DFT results

Sc₇B₂N₅H₂ (R3m); DFT (r2SCAN); ρ: 3.98 g/cm³; energy relative to competing phases: 17 meV per atom; energy of cohesion: 5.98 eV atom⁻¹; N(EF): 0.18 per eV per atom
palladium gold selenide (PdAuSe₄) (P2/m); r²SCAN+rVV10; net magnetic moment μ: 0.00 μB per atom
NbCu₂Au₁₅In₂ intermetallic (Pm), (001) slab; DFT (r2SCAN); surface energy: 0.89 J/m²
lead iridium oxide (Pb₃Ir₄O₁₄) (R3̄m); DFT (r2SCAN); highest magnetic moment on any atom: 0.23 μ_B; μ_0M_s: 0.07 T; absolute spin polarisation at the Fermi level: 47 %; lowest energy among non-FM spin configurations, referenced to FM: 5 meV per magnetic atom